Simulation summary

Ag6InAl in P4/mmm, neutral Al vacancy, 32-atom cell, from the pure elements by r²SCAN => E_f 0.71 eV
tetragonal PtS, Rh incorporated on the Pt sublattice, 1 out of 16 by rev-vdW-DF2 (remark: doubtful: the moment doesn't fit the electron count, so bands are partly filled on this k-mesh) => total spin magnetic moment of the cell 0.763 μ_B, maximum local spin moment 0.416 μ_B
triclinic Se1 Te5 W2 in P1 by HSE => density of states within about 0.4 eV of the Fermi energy 0.283 states/eV per atom
tetragonal Br4 Cs2 F2 Ge1 in I4/mmm by GGA-PBEsol => enthalpy of formation -1.77 eV per atom
MoWS2Se2 in P2/m by rev-vdW-DF2 => hole eff. mass (directional harmonic avg.) 0.877 m_e, Hill shear modulus 38.08 GPa, Hill-averaged Young's modulus 92.30 GPa, maximum zone-centre vibrational frequency of the computational cell 419.6 cm^-1, median energy of optical transitions 3.861 eV, ΔH_mix relative to WSSe (Pnnm) and MoSSe (Pnnm) -1.975 meV atom⁻¹
C15 UIr2, La incorporated on the U sublattice, 1 out of 8 by DFT-LDA => ΔE_sub -0.43 eV
In1 Pt2 Sc1, thin film exposing the (110) face, thickness ~9 Å, Ga replacing the outermost In atoms by DFT-LDA => density of states within about 0.2 eV of the Fermi energy 0.431 states/eV per atom
ZnAl5S8 in I-4m2, neutral Al vacancy (4-fold site), 28-atom cell, from the pure elements by HSE (remark: doubtful: it includes the strain energy of another functional's geometry) => E_f 0.33 eV
LaNiBi in F-43m, neutral Ni interstitial, 24-atom cell, from the pure elements by GGA-PBEsol => E_f 1.39 eV
cubic Cr1 Ir1 Mn1 Si1 in F-43m, (110)-oriented surface, 4.1 Å thick layer by r²SCAN => theoretical VBM–CBM gap 0.00 eV
tetragonal Cu1 Pt2 Ti1 in I4/mmm, (100)-oriented surface, 7.8 Å thick layer by GGA-PBEsol => density of states within about 0.2 eV of the Fermi energy 1.042 states/eV per atom
trigonal F6 Li2 Te1 in P-31m by DFT-LDA (remark: doubtful) => electron effective mass 1.38 m_e
Ba4SrAu in P21/m by r²SCAN => a-axis length 7.134 angstrom, lattice parameter b 8.719 angstrom, lattice parameter c 10.60 angstrom
monoclinic In2 Mn1 S6 Zr2 in C2/m by r²SCAN (remark: not the ground state) => a-axis length 6.409 angstrom, lattice parameter b 11.14 angstrom, lattice parameter c 7.729 angstrom
tetragonal Ag1 Sc1 Te2 in P-421m, (001)-oriented surface, 13.7 Å thick layer by GGA-PBEsol => ionization potential 5.05 eV
Na5H4F in C2/m, (100) surface, 9.7 Å film by r²SCAN => ionization potential 4.12 eV
tetragonal Hf1 Si3 Ta4 in I4/mcm, (101)-oriented surface, 9.0 Å thick layer by HSE => vacuum work function 4.09 eV
cubic Pd1 Ta3 in Pm-3n, neutral Pd-on-Ta antisite, 32-atom host supercell, Pd-rich regime by HSE (remark: doubtful: it includes the strain energy of another functional's geometry) => E_f -0.43 eV
trigonal C2 Sb2 Ti3 V1 in P3m1, (11-20)-oriented surface, 8.0 Å thick layer by r²SCAN => mean nearest-neighbour distance 2.214 angstrom, film thickness (nucleus to nucleus) 7.487 angstrom, shortest interatomic contact 1.947 angstrom
rhombohedral Sb4 Te3 in R-3m, P incorporated on the Sb sublattice (site 2 of 4), 1 out of 32 by DFT-LDA (remark: doubtful: it includes the strain energy of another functional's geometry) => ΔE_sub 0.86 eV
La3Y2Au3, (001) film, about 11 Å thick (on the ordered crystal's own axes) by GGA-PBEsol => a-axis length 3.702 angstrom, lattice parameter b 5.322 angstrom, mean nearest-neighbour distance 2.974 angstrom, out-of-plane distance between the outermost atoms 9.840 angstrom
cubic Nb1 Ru1 Ta2 in Fm-3m, neutral vacancy on the Ru sublattice, 32 atoms/cell by r²SCAN+SOC => density of states within about 0.4 eV of the Fermi energy 0.770 states/eV per atom
cubic Al1 Ca3 O1 in Pm-3m, Na incorporated on the Ca sublattice, 1 out of 24 by DFT-LDA (remark: doubtful: it includes the strain energy of another functional's geometry) => ΔE_sub 1.26 eV
orthorhombic Na2 O7 Te1 U1 in Ama2, Pb incorporated on the Na sublattice (8-fold site), 1 out of 8 by GGA-PBEsol => total spin magnetic moment of the cell 1 μ_B, maximum local spin moment 0.192 μ_B